Calculated properties

- amorphous HfO2 between TiN(001) electrodes, interstitial O (3.2 Å into the electrode from the electrode's outer plane; nearest its centre are O at 0.0 Å, Ti at 1.9 Å and Ti at 1.9 Å) in a stack: PBEsol on r2SCAN geometries (remark: atoms' shifts narrowly missed their lab check; one small model of the interface; the stack has a lower, rebuilt form) average initial-state Ti 2p BE shift due to the defect for the 2 atoms in the lower-valued of 2 groups 1.9 Å from its center 0.17 eV, defect-induced Ti 2p XPS binding energy shift in the initial-state approximation, averaged over the 2 atoms forming the higher-valued of 2 sets located 1.9 Å from the center of the defect 0.21 eV, defect-induced initial-state N 1s core-level shift for one atom 2.1 Å from the defect center -0.47 eV, defect-induced N 1s core-level binding energy shift (initial-state approximation, mean of 3 atoms at 2.2 Å from the defect centre) -0.42 eV, defect-induced N 1s core-level binding energy shift (initial-state approximation, mean of 8 atoms at 3.5 Å from the defect centre) 0.06 eV
- monoclinic ZrO2(010) between TiN(001) electrodes with 5.5 more O per nm², interstitial O (1.8 Å into the monoclinic ZrO2(010) from the electrode's outer plane; nearest its centre are O at 0.0 Å, Ti at 1.8 Å and Zr at 2.0 Å) in a stack: PBEsol on r2SCAN geometries (remark: atoms' shifts narrowly missed their lab check; one small model of the interface; includes a wider rearrangement of the stack) defect-induced initial-state Ti 2p core-level shift for one atom 1.8 Å from the defect center -0.29 eV, defect-induced initial-state Zr 3d core-level shift for one atom 2.0 Å from the defect center 0.03 eV, defect-induced initial-state O 1s core-level shift for one atom 2.5 Å from the defect center 0.05 eV, defect-induced initial-state O 1s core-level shift for one atom 2.6 Å from the defect center -0.20 eV, defect-induced initial-state O 1s core-level shift for one atom 2.8 Å from the defect center -0.11 eV, defect-induced N 1s core-level binding energy shift (initial-state approximation, mean of 2 atoms at 2.8 Å from the defect centre) -0.10 eV
- o-Hf0.5Zr0.5O2 layer with a TiN(111) electrode on each side, N vacancy (3.5 Å into the electrode from the electrode's outer plane that the polarization points towards; nearest its centre are Ti at 2.2 Å, Ti at 2.2 Å and Ti at 2.2 Å) in a stack: PBEsol on r2SCAN geometries (remark: atoms' shifts narrowly missed their lab check; one small model of the interface; the stack's own moments are left out) defect-induced Ti 2p core-level binding energy shift (initial-state approximation, mean of 6 atoms at 2.2 Å from the defect centre) -0.31 eV, average initial-state N 1s BE shift due to the defect for the 7 atoms in the lower-valued of 2 groups 3.0 Å from its center -0.01 eV, defect-induced N 1s XPS binding energy shift in the initial-state approximation, averaged over the 4 atoms forming the higher-valued of 2 sets located 3.0 Å from the center of the defect 0.04 eV
- amorphous Al2O3 film with TiN(001) top and bottom electrodes and 5.2 × 10¹⁴ cm⁻² of extra oxygen, interstitial O (3.2 Å into the electrode from the electrode's outer plane; nearest its centre are O at 0.0 Å, Ti at 1.9 Å and Ti at 1.9 Å) in a stack: PBEsol on r2SCAN geometries (remark: atoms' shifts narrowly missed their lab check; one small model of the interface; the stack has a lower, rebuilt form) initial-state Ti 2p binding-energy shift caused by the defect (mean over 2 atoms 1.9 Å from the defect's centre, the 3rd highest in value of 3 sorts there) 0.14 eV, initial-state Ti 2p core-electron binding energy shift (ΔCEBE) induced by the defect on one atom lying 1.9 Å from its centre, the 2nd of 3 classes at that radius from highest to lowest value 0.20 eV, initial-state contribution to the defect-induced Ti 2p binding-energy shift ΔEB of an individual atom 1.9 Å from the defect center (algebraically largest of 3 distinct shifts at that distance) 0.27 eV, defect-induced initial-state N 1s core-level shift for one atom 2.1 Å from the defect center -0.45 eV, average initial-state N 1s BE shift due to the defect for the 2 atoms in the lower-valued of 2 groups 2.2 Å from its center -0.41 eV, defect-induced N 1s core-level binding energy shift (initial-state approximation, single atom at 2.2 Å from the defect centre, higher-valued of 2 groups there) -0.35 eV
- a-HfO2 and a-SiO2 between two TiN(001) electrodes (+1.7 O/nm²), O vacancy (2.1 Å into the amorphous HfO2 from the electrode's outer plane; nearest its centre are N at 0.1 Å, Hf at 1.9 Å and Ti at 2.0 Å) in a stack: PBEsol on r2SCAN geometries (remark: atoms' shifts narrowly missed their lab check; one small model of the interface; includes a wider rearrangement of the stack; atoms move off their sites) defect-induced Ti 2p core-level binding energy shift (initial-state approximation, mean of 2 atoms at 3.6 Å from the defect centre) -0.24 eV, defect-induced initial-state Hf 4f core-level shift for one atom 3.6 Å from the defect center -0.05 eV